{"compound": "Si5Ge6C", "space_group": "Pm, No. 6", "system": "under 6 GPa", "method": "HSE06 hybrid DFT", "electronic density of states near the Fermi level (within about 0.4 eV) [states/eV per atom]": 0.030}
{"compound": "Rb2MoWCl12", "space_group": "R-3m", "method": "DFT (PBEsol)", "remark": "doubtful: the average over energy may be far from the value at the Fermi level itself, and can even change the other way", "electronic density of states near the Fermi level (within about 0.4 eV) [states/eV per atom]": 0.539}